Relaxed structures from a DFT study of an N dangling bond (backed by two Si) near the interface of Si3N4 on Si(001)

They can include metastable forms and reference structures, such as a clean host or a free molecule. Learned potentials proposed many of the starting structures, and made any amorphous part.

A reaction's end (H18N72Si163, charge -1, net moment 1 μB), relaxed in r2SCAN:
253
Lattice="11.5491 0 0 0 11.5491 0 0.5542 0.4135 28.1478" pbc="T T T"
N 6.853 3.544 0.032
N 11.407 5.025 0.093
Si 6.614 8.963 0.063
N 6.594 10.657 0.132
H 4.544 8.872 0.216
H 0.116 5.988 0.277
N 4.025 3.937 0.478
N 4.165 0.259 0.562
Si 9.725 0.455 0.783
Si 9.929 4.551 0.979
Si 9.753 8.478 0.971
Si 2.476 3.424 1.146
Si 5.632 3.811 1.217
Si 2.575 11.484 1.207
Si 2.682 7.64 1.362
Si 5.106 7.925 1.444
Si 5.647 11.439 1.383
Si 9.972 2.361 2.215
Si 2.066 5.593 2.376
Si 9.762 6.389 2.373
Si 5.839 5.843 2.458
Si 9.631 10.209 2.487
Si 5.993 1.925 2.57
Si 2.14 9.614 2.559
Si 2.273 1.762 2.7
Si 5.692 9.698 2.885
Si 8.034 2.162 3.718
Si 0.147 6.025 3.729
Si 7.837 6.06 3.736
Si 0.207 2.136 3.786
Si 0.092 9.883 3.771
Si 3.943 5.77 3.869
Si 7.801 9.834 3.927
Si 4.147 1.929 4.049
Si 3.827 9.73 4.196
Si 0.163 4.086 5.128
Si 7.912 4.087 5.098
Si 0.157 7.919 5.14
Si 0.158 0.218 5.199
Si 7.88 0.258 5.208
Si 7.839 7.881 5.226
Si 4.044 3.929 5.29
Si 3.938 7.698 5.301
Si 3.997 0.114 5.481
Si 9.803 4.051 6.518
Si 9.795 7.854 6.545
Si 9.793 0.172 6.593
Si 2.059 4.028 6.56
Si 6.012 4.028 6.554
Si 2.015 7.845 6.607
Si 5.918 7.833 6.588
Si 2.009 0.2 6.686
Si 6.003 0.178 6.675
Si 9.792 2.142 7.915
Si 9.803 5.945 7.933
Si 9.795 9.762 7.946
Si 5.969 2.141 7.972
Si 2.035 2.151 7.984
Si 2.049 5.93 7.955
Si 5.96 5.929 7.953
Si 5.964 9.749 7.968
Si 2.061 9.764 7.971
Si 7.896 2.144 9.318
Si 11.676 2.148 9.341
Si 4.003 2.152 9.293
Si 7.879 5.946 9.31
Si 11.705 5.931 9.332
Si 4.003 5.954 9.284
Si 7.875 9.735 9.338
Si 11.708 9.743 9.347
Si 4.013 9.771 9.303
Si 4.013 0.182 10.594
Si 7.883 0.178 10.604
Si 11.709 0.174 10.622
Si 3.994 4.068 10.68
Si 7.873 4.064 10.713
Si 11.709 4.059 10.738
Si 4.01 7.844 10.698
Si 7.866 7.816 10.74
Si 11.721 7.815 10.744
Si 5.944 0.22 11.925
Si 2.098 0.203 11.955
Si 5.909 4.084 12.045
Si 9.793 11.67 11.966
Si 2.105 4.078 12.095
Si 9.792 4.071 12.09
Si 2.114 7.83 12.121
Si 5.913 7.827 12.102
Si 9.792 7.783 12.108
Si 5.88 2.125 13.315
Si 9.804 2.058 13.267
Si 2.071 9.855 13.331
Si 5.973 9.868 13.281
Si 2.143 2.101 13.353
Si 9.794 9.757 13.356
Si 2.138 5.93 13.602
Si 5.879 5.912 13.563
Si 9.8 5.917 13.594
Si 7.852 2.02 14.53
Si 11.726 2.023 14.595
Si 4.044 10.021 14.577
Si 7.861 9.739 14.68
Si 11.706 9.779 14.717
Si 4.024 2.194 14.793
Si 7.81 5.846 14.923
Si 11.761 5.925 14.99
Si 4.024 5.926 15.119
Si 7.853 11.721 15.926
Si 4.121 8.221 15.98
Si 11.643 11.726 16.025
Si 4.015 0.282 16.13
Si 7.872 3.742 16.079
Si 11.724 3.791 16.101
Si 7.774 7.867 16.152
Si 11.842 7.98 16.25
Si 4.001 3.806 16.579
H 9.614 9.788 17.132
Si 9.685 0.68 17.292
Si 9.803 3.156 17.287
Si 9.745 8.301 17.317
Si 2.362 8.681 17.406
Si 6.034 11.705 17.393
Si 1.994 11.789 17.406
Si 5.911 8.532 17.471
Si 6.182 3.22 17.649
Si 1.816 3.312 17.74
N 6.079 10.136 18.183
N 2.114 10.25 18.263
N 1.633 1.642 18.485
N 6.29 1.554 18.456
N 2.777 7.436 18.554
N 5.66 7.38 18.746
H 6.393 6.68 18.823
N 9.817 4.003 18.872
N 6.662 4.34 18.943
N 1.349 4.53 18.943
H 11.596 7.184 18.908
H 6.804 10.099 18.91
N 4.029 5.102 19.435
Si 4.186 6.836 19.42
N 11.139 9.893 19.442
Si 9.933 11.156 19.411
Si 1.365 7.335 19.554
Si 9.829 8.716 19.624
Si 8.239 4.072 19.675
Si 11.343 4.252 19.763
Si 1.253 10.153 19.803
Si 0.793 1.368 20.061
N 8.755 10.078 20.127
N 10.678 0.873 20.228
Si 6.428 1.688 20.224
Si 5.381 4.304 20.191
Si 2.485 4.895 20.274
H 10.058 1.651 20.428
N 7.838 2.625 20.613
N 1.643 8.735 20.555
N 5.117 2.708 20.699
N 0.515 2.928 20.657
N 1.76 6.335 20.827
N 1.603 11.537 20.815
H 4.041 10.314 20.857
N 9.309 7.761 20.988
H 6.146 8.684 21.026
N 8.409 5.053 21.087
N 4.169 7.173 21.191
N 10.967 5.071 21.269
N 6.006 0.563 21.5
Si 2.594 7.734 21.545
H 6.532 5.803 21.6
Si 8.362 9.217 21.614
N 5.797 5.108 21.661
Si 9.612 6.154 21.692
N 6.637 9.221 21.74
N 3.108 4.372 21.816
N 4.009 10.403 21.874
Si 11.264 3.491 22.049
Si 8.313 3.594 21.999
Si 4.903 1.796 22.164
Si 4.302 5.701 22.224
Si 2.672 11.467 22.247
Si 5.721 10.576 22.314
N 3.186 1.575 22.363
N 9.799 2.781 22.379
H 11.615 8.779 22.518
Si 2.525 3.105 22.847
H 11.045 11.561 22.801
N 11.328 7.969 23.056
N 2.428 8.093 23.125
N 0.837 3.043 23.216
N 8.989 9.539 23.232
N 9.303 6.419 23.424
N 8.008 3.816 23.707
N 8.24 0.947 23.847
N 5.462 2.045 23.813
Si 9.84 8.086 23.843
N 2.115 10.829 23.812
N 10.91 11.523 23.811
Si 9.118 2.415 23.904
N 4.239 5.936 23.92
Si 1.13 7.437 23.945
H 4.578 8.062 23.984
N 6.078 10.83 24.003
N 1.38 5.791 24.089
Si 9.243 11.086 24.182
N 3.097 3.527 24.383
Si 2.719 9.24 24.356
Si 6.605 0.883 24.455
H 0.616 5.278 24.52
Si 8.398 5.332 24.49
N 4.364 8.819 24.617
Si 11.999 2.743 24.841
Si 2.845 5.202 24.751
Si 0.819 11.533 24.776
N 7.058 6.313 24.905
Si 5.506 5.662 25.04
N 10.292 2.517 25.069
Si 4.488 2.794 25.082
N 1.436 8.428 25.344
Si 5.508 9.825 25.341
N 1.304 1.483 25.53
N 10.123 8.399 25.56
N 5.246 4.151 25.8
N 11.96 4.089 25.897
N 8.829 10.844 25.852
N 9.123 4.881 26.019
N 11.898 10.713 26.149
N 6.602 1.048 26.188
N 3.94 1.722 26.307
Si 10.321 3.725 26.252
N 7.024 8.843 26.329
Si 11.694 9.035 26.274
Si 8.84 9.231 26.359
N 2.823 5.343 26.491
Si 6.789 7.096 26.47
N 5.214 6.524 26.599
N 4.692 10.534 26.554
Si 2.329 1.709 26.93
Si 8.01 0.407 27.021
Si 5.023 0.546 26.96
Si 4.449 5.068 27.083
Si 1.428 4.575 27.158
H 10.292 3.263 27.637
Si 8.59 5.083 27.689
N 7.818 6.588 27.711
Si 12.022 11.076 27.826
N 9.062 1.343 27.882
N 2.062 3.178 27.931
N 11.65 9.247 28.043
N 2.032 11.903 28.002
H 7.723 2.984 28.099
H 8.418 7.319 28.084
H 2.877 8.216 28.079
N 8.905 9.023 28.065

A reaction's end (H18N72Si163, charge -1, net moment 1 μB), relaxed in r2SCAN:
253
Lattice="11.5491 0 0 0 11.5491 0 0.5542 0.4135 28.1478" pbc="T T T"
N 6.848 3.541 0.019
N 11.388 5.013 0.082
N 6.601 10.665 0.118
H 0.128 5.956 0.327
N 4.024 3.95 0.481
N 4.164 0.235 0.564
Si 9.721 0.468 0.777
Si 9.917 4.547 0.976
Si 9.748 8.484 0.965
Si 2.472 3.421 1.139
Si 5.632 3.795 1.209
H 4.017 7.931 1.162
Si 2.565 11.476 1.196
Si 1.886 7.642 1.31
Si 5.651 11.424 1.379
Si 5.458 7.858 1.586
Si 9.966 2.363 2.221
Si 2.042 5.578 2.379
Si 9.778 6.386 2.372
Si 5.896 5.781 2.526
Si 9.633 10.219 2.482
Si 5.99 1.913 2.569
Si 2.084 9.619 2.553
Si 2.267 1.756 2.693
Si 5.742 9.723 2.942
Si 8.031 2.159 3.726
Si 0.202 2.136 3.793
Si 0.141 5.996 3.753
Si 7.886 6.034 3.78
Si 0.074 9.906 3.792
Si 3.938 5.774 3.854
Si 4.138 1.921 4.045
Si 7.84 9.861 3.967
Si 3.816 9.699 4.165
Si 7.927 4.067 5.13
Si 0.153 7.917 5.136
Si 0.143 0.23 5.221
Si 7.892 0.275 5.24
Si 0.156 4.071 5.157
Si 7.849 7.883 5.238
Si 4.032 3.927 5.28
Si 3.934 7.688 5.3
Si 3.981 0.092 5.46
Si 9.794 0.185 6.627
Si 2.061 4.018 6.569
Si 6.002 4.023 6.553
Si 9.807 4.033 6.55
Si 2.01 7.84 6.605
Si 5.918 7.829 6.586
Si 9.801 7.853 6.557
Si 2.008 0.195 6.688
Si 5.988 0.17 6.669
Si 9.803 5.943 7.943
Si 2.04 2.143 7.991
Si 5.958 2.134 7.971
Si 9.792 2.141 7.952
Si 2.047 5.926 7.956
Si 5.956 5.925 7.952
Si 5.959 9.745 7.966
Si 2.059 9.759 7.972
Si 9.795 9.761 7.957
Si 4.002 2.147 9.302
Si 7.883 2.14 9.327
Si 7.874 5.944 9.312
Si 11.706 5.928 9.338
Si 4 5.953 9.284
Si 7.87 9.732 9.339
Si 4.011 9.767 9.304
Si 11.685 2.145 9.357
Si 11.71 9.74 9.353
Si 4.012 0.176 10.598
Si 7.877 0.173 10.608
Si 11.712 0.169 10.63
Si 3.992 4.068 10.682
Si 7.866 4.063 10.717
Si 11.712 4.058 10.746
Si 4.008 7.841 10.699
Si 7.861 7.814 10.741
Si 11.721 7.813 10.748
Si 5.941 0.215 11.929
Si 2.1 0.199 11.96
Si 5.905 4.085 12.048
Si 9.791 11.667 11.966
Si 2.107 4.079 12.1
Si 9.789 4.068 12.089
Si 2.114 7.828 12.123
Si 5.91 7.825 12.103
Si 9.789 7.78 12.107
Si 5.877 2.124 13.314
Si 9.802 2.056 13.265
Si 2.071 9.852 13.334
Si 5.971 9.866 13.283
Si 2.144 2.1 13.354
Si 9.792 9.755 13.355
Si 2.138 5.93 13.605
Si 5.875 5.912 13.565
Si 9.797 5.915 13.593
Si 7.85 2.019 14.527
Si 11.725 2.022 14.592
Si 4.043 10.02 14.578
Si 7.86 9.737 14.679
Si 11.704 9.778 14.716
Si 4.023 2.194 14.793
Si 7.808 5.846 14.922
Si 11.759 5.925 14.988
Si 4.023 5.927 15.121
Si 7.852 11.72 15.923
Si 4.122 8.222 15.98
Si 11.642 11.726 16.021
Si 4.015 0.282 16.128
Si 7.871 3.741 16.074
Si 11.723 3.791 16.096
Si 7.774 7.866 16.151
Si 11.841 7.979 16.248
Si 4.001 3.807 16.577
H 9.614 9.789 17.126
Si 9.685 0.682 17.287
Si 9.803 3.157 17.281
Si 9.744 8.302 17.311
Si 2.362 8.682 17.402
Si 6.033 11.706 17.39
Si 1.994 11.79 17.401
Si 5.911 8.533 17.47
Si 6.181 3.222 17.644
Si 1.816 3.313 17.734
N 6.077 10.137 18.182
N 2.115 10.251 18.258
N 1.633 1.644 18.479
N 6.291 1.556 18.45
N 2.777 7.437 18.549
N 5.662 7.38 18.743
H 6.39 6.674 18.812
N 9.817 4.006 18.864
N 6.663 4.343 18.937
N 1.351 4.532 18.936
H 11.595 7.182 18.903
H 6.804 10.102 18.909
N 4.03 5.103 19.43
Si 4.187 6.837 19.414
N 11.14 9.896 19.436
Si 9.934 11.16 19.405
Si 1.364 7.335 19.548
Si 9.83 8.72 19.616
Si 8.239 4.076 19.668
Si 11.344 4.255 19.755
Si 1.253 10.154 19.797
Si 0.793 1.371 20.054
N 8.755 10.082 20.117
N 10.678 0.875 20.225
Si 6.429 1.692 20.217
Si 5.383 4.308 20.185
Si 2.486 4.896 20.268
H 10.058 1.654 20.424
N 1.642 8.736 20.548
N 7.84 2.629 20.606
N 0.516 2.932 20.65
N 5.118 2.712 20.692
N 1.761 6.336 20.821
H 4.044 10.32 20.841
N 1.603 11.54 20.806
N 9.309 7.765 20.98
H 6.146 8.684 21.018
N 8.409 5.058 21.078
N 4.17 7.175 21.185
N 10.967 5.076 21.26
N 6.008 0.568 21.491
Si 2.595 7.735 21.536
H 6.531 5.808 21.596
Si 8.361 9.221 21.603
N 5.798 5.112 21.656
Si 9.612 6.158 21.682
N 6.637 9.224 21.729
N 3.109 4.374 21.811
N 4.011 10.406 21.859
Si 11.266 3.496 22.041
Si 8.313 3.599 21.991
Si 4.904 1.802 22.157
Si 4.302 5.702 22.219
Si 2.675 11.471 22.234
Si 5.722 10.581 22.301
N 3.187 1.579 22.356
N 9.8 2.788 22.371
H 11.622 8.776 22.498
Si 2.526 3.108 22.843
H 11.046 11.576 22.782
N 11.332 7.97 23.04
N 2.429 8.094 23.115
N 0.838 3.048 23.209
N 8.992 9.545 23.22
N 9.304 6.423 23.414
N 8.008 3.82 23.699
N 8.241 0.954 23.834
N 5.462 2.052 23.806
Si 9.845 8.091 23.825
N 2.119 10.832 23.798
N 10.913 11.533 23.792
Si 9.118 2.42 23.896
N 4.237 5.936 23.914
Si 1.131 7.439 23.936
H 4.583 8.075 23.955
N 6.079 10.837 23.987
N 1.38 5.794 24.084
Si 9.247 11.095 24.166
Si 2.721 9.244 24.342
Si 6.605 0.888 24.444
N 3.096 3.528 24.381
H 0.615 5.281 24.513
Si 8.398 5.337 24.48
N 4.366 8.825 24.595
Si 2.844 5.204 24.748
Si 11.999 2.746 24.833
Si 0.823 11.541 24.757
N 7.054 6.313 24.891
Si 5.503 5.662 25.034
N 10.29 2.52 25.064
Si 4.489 2.795 25.08
N 1.44 8.434 25.332
Si 5.502 9.835 25.323
N 1.308 1.488 25.516
N 10.134 8.404 25.54
N 5.241 4.154 25.801
N 8.839 10.854 25.839
N 11.96 4.09 25.889
N 9.121 4.887 26.012
N 11.899 10.723 26.129
N 6.603 1.052 26.176
Si 10.32 3.73 26.244
N 3.945 1.717 26.303
N 7.04 8.846 26.3
Si 11.695 9.046 26.254
Si 8.857 9.238 26.335
N 2.82 5.349 26.49
Si 6.788 7.1 26.453
N 5.213 6.53 26.588
N 4.711 10.519 26.558
Si 2.333 1.71 26.918
Si 8.013 0.421 27.005
Si 5.024 0.531 26.952
Si 4.447 5.079 27.081
Si 1.424 4.575 27.153
H 10.289 3.273 27.631
Si 8.583 5.086 27.681
N 7.812 6.593 27.699
Si 12.009 11.095 27.805
N 9.057 1.357 27.876
N 2.067 3.177 27.92
H 8.429 7.322 28.049
H 2.825 8.198 28.03
N 8.908 9.025 28.041
N 11.631 9.273 28.022
N 2.027 11.905 27.989
H 7.726 2.984 28.086
Si 7.18 9.393 28.142

A reaction's end (H18N72Si163, charge -1, net moment 1 μB), relaxed in r2SCAN:
253
Lattice="11.5491 0 0 0 11.5491 0 0.5542 0.4135 28.1478" pbc="T T T"
N 6.859 3.534 0.022
Si 6.566 8.951 0.047
N 11.398 5.029 0.084
N 6.557 10.639 0.117
H 0.122 5.983 0.289
N 4.039 3.933 0.462
N 4.159 0.221 0.568
Si 9.715 0.459 0.8
Si 9.922 4.56 0.98
Si 9.72 8.469 0.974
Si 2.479 3.463 1.147
Si 5.642 3.8 1.215
Si 2.55 11.52 1.237
Si 2.816 7.727 1.324
Si 5.647 11.415 1.412
Si 5.21 7.831 1.542
Si 9.967 2.372 2.218
Si 2.126 5.667 2.344
Si 9.77 6.393 2.375
Si 5.886 5.808 2.509
Si 9.633 10.209 2.482
Si 5.992 1.919 2.576
Si 2.162 9.638 2.573
Si 2.264 1.806 2.702
Si 5.717 9.676 2.925
Si 8.035 2.164 3.723
Si 0.184 6.056 3.702
Si 0.199 2.148 3.788
Si 7.874 6.051 3.771
Si 0.1 9.884 3.768
Si 3.966 5.775 3.887
Si 7.825 9.849 3.949
Si 4.142 1.933 4.051
Si 3.84 9.732 4.216
Si 0.184 4.109 5.112
Si 7.93 4.08 5.119
Si 0.168 7.926 5.145
Si 0.164 0.224 5.196
Si 7.893 0.271 5.224
Si 7.852 7.888 5.242
Si 4.045 3.929 5.302
Si 3.946 7.701 5.323
Si 4.003 0.122 5.488
Si 9.83 4.059 6.519
Si 9.807 0.18 6.6
Si 2.062 4.03 6.568
Si 6.019 4.034 6.562
Si 2.018 7.844 6.62
Si 5.929 7.839 6.601
Si 9.809 7.86 6.555
Si 2.012 0.199 6.688
Si 6.009 0.187 6.681
Si 9.813 2.15 7.915
Si 9.811 5.949 7.936
Si 9.801 9.771 7.948
Si 2.043 2.15 7.986
Si 5.976 2.147 7.978
Si 2.054 5.93 7.965
Si 5.966 5.932 7.961
Si 2.065 9.767 7.977
Si 5.968 9.758 7.972
Si 11.689 2.148 9.349
Si 4.01 2.152 9.299
Si 7.911 2.151 9.314
Si 7.886 5.949 9.313
Si 11.709 5.933 9.34
Si 4.008 5.954 9.291
Si 7.88 9.741 9.338
Si 4.016 9.772 9.309
Si 11.71 9.747 9.351
Si 4.017 0.183 10.601
Si 7.889 0.184 10.602
Si 11.715 0.175 10.63
Si 4 4.067 10.686
Si 7.88 4.065 10.716
Si 11.716 4.059 10.743
Si 4.011 7.845 10.703
Si 7.867 7.821 10.742
Si 11.722 7.821 10.747
Si 5.951 0.221 11.924
Si 2.103 0.203 11.962
Si 5.917 4.084 12.045
Si 9.795 11.673 11.968
Si 2.11 4.08 12.098
Si 9.797 4.071 12.09
Si 2.113 7.832 12.12
Si 5.915 7.826 12.102
Si 9.792 7.784 12.106
Si 5.881 2.125 13.315
Si 9.804 2.059 13.269
Si 2.075 9.854 13.334
Si 5.978 9.867 13.278
Si 2.144 2.103 13.356
Si 9.795 9.758 13.354
Si 2.137 5.935 13.6
Si 5.879 5.91 13.561
Si 9.802 5.919 13.591
Si 7.853 2.018 14.533
Si 11.725 2.024 14.597
Si 4.049 10.021 14.577
Si 7.863 9.736 14.68
Si 11.709 9.78 14.717
Si 4.024 2.193 14.795
Si 7.81 5.845 14.921
Si 11.759 5.928 14.99
Si 4.021 5.928 15.118
Si 7.85 11.716 15.927
Si 4.122 8.219 15.978
Si 11.643 11.725 16.025
Si 4.012 0.281 16.129
Si 7.869 3.744 16.079
Si 11.72 3.793 16.099
Si 7.77 7.865 16.15
Si 11.841 7.98 16.25
Si 3.998 3.806 16.572
H 9.605 9.791 17.156
Si 9.682 0.681 17.287
Si 9.8 3.152 17.28
Si 9.74 8.3 17.309
Si 2.36 8.684 17.398
Si 6.028 11.7 17.388
Si 1.994 11.788 17.402
Si 5.909 8.53 17.469
Si 6.172 3.219 17.638
Si 1.814 3.31 17.729
N 6.071 10.134 18.19
N 2.114 10.25 18.27
N 6.285 1.55 18.456
N 1.631 1.641 18.487
N 2.777 7.442 18.559
H 6.389 6.67 18.813
N 5.665 7.382 18.756
N 9.813 3.998 18.874
N 6.656 4.336 18.945
N 1.345 4.528 18.942
H 11.587 7.183 18.911
H 6.811 10.098 18.901
N 4.027 5.105 19.441
Si 4.186 6.838 19.413
Si 9.929 11.155 19.4
Si 1.36 7.337 19.547
N 11.133 9.889 19.45
Si 9.825 8.711 19.614
Si 8.234 4.068 19.667
Si 11.339 4.249 19.756
Si 1.247 10.15 19.797
Si 0.786 1.367 20.049
N 8.75 10.076 20.124
N 10.673 0.867 20.232
Si 6.424 1.686 20.211
Si 5.379 4.303 20.186
Si 2.478 4.897 20.263
H 10.052 1.653 20.396
N 7.833 2.619 20.612
N 1.635 8.736 20.561
N 5.114 2.706 20.698
N 0.509 2.925 20.656
N 1.752 6.334 20.823
N 1.594 11.537 20.814
H 4.01 10.255 20.87
N 9.302 7.759 20.989
H 6.139 8.67 21.03
N 8.4 5.048 21.085
N 4.164 7.175 21.191
N 10.96 5.068 21.269
N 6 0.562 21.502
Si 2.586 7.726 21.535
H 6.526 5.792 21.607
Si 8.357 9.215 21.599
N 5.79 5.101 21.668
Si 9.603 6.149 21.681
N 6.629 9.217 21.737
N 3.098 4.374 21.813
N 3.996 10.396 21.882
Si 11.256 3.487 22.042
Si 8.306 3.587 21.99
Si 4.894 1.796 22.152
Si 4.293 5.704 22.213
Si 2.66 11.473 22.23
Si 5.709 10.572 22.288
N 3.179 1.575 22.362
N 9.791 2.777 22.379
H 11.601 8.761 22.484
Si 2.512 3.106 22.833
H 11.032 11.569 22.797
N 11.315 7.971 23.052
N 2.419 8.078 23.122
N 0.828 3.04 23.214
N 8.972 9.537 23.231
N 9.296 6.414 23.418
N 7.997 3.805 23.704
N 5.449 2.033 23.812
Si 9.824 8.082 23.831
N 2.107 10.837 23.808
N 10.9 11.521 23.808
N 8.229 0.941 23.852
Si 9.112 2.412 23.9
N 4.224 5.945 23.917
Si 1.111 7.43 23.937
N 6.06 10.821 23.998
N 1.363 5.787 24.09
H 4.445 7.921 24.236
Si 9.236 11.078 24.176
Si 2.677 9.247 24.322
Si 6.595 0.88 24.44
N 3.088 3.526 24.373
H 0.6 5.272 24.522
Si 8.396 5.322 24.477
Si 2.83 5.2 24.745
N 4.312 8.82 24.69
Si 11.99 2.741 24.837
Si 0.806 11.538 24.773
N 7.047 6.297 24.882
Si 5.5 5.637 25.018
N 10.283 2.507 25.069
Si 4.473 2.793 25.066
N 1.413 8.432 25.331
Si 5.569 9.767 25.284
N 1.301 1.484 25.529
N 10.104 8.394 25.554
N 5.244 4.136 25.79
N 11.95 4.082 25.899
N 8.815 10.835 25.851
N 9.117 4.88 26.008
N 11.893 10.713 26.146
N 6.583 1.007 26.183
Si 10.31 3.719 26.249
N 3.931 1.727 26.308
N 6.989 8.838 26.274
Si 11.67 9.036 26.266
Si 6.774 7.075 26.441
Si 8.824 9.223 26.354
N 2.817 5.337 26.484
N 4.754 10.577 26.514
N 5.198 6.516 26.567
Si 2.312 1.715 26.937
Si 5.043 0.63 26.998
H 4.053 10.031 26.997
Si 8.008 11.937 27.029
Si 4.446 5.06 27.071
Si 1.419 4.574 27.157
H 10.266 3.252 27.631
Si 8.588 5.083 27.68
N 7.8 6.584 27.681
Si 12.001 11.078 27.826
N 9.043 1.328 27.892
N 2.062 3.18 27.931
H 2.987 8.326 28.041
N 11.607 9.248 28.029
N 2.043 11.882 27.989
H 7.751 2.979 28.115
H 8.389 7.314 28.072
N 8.847 9.003 28.062
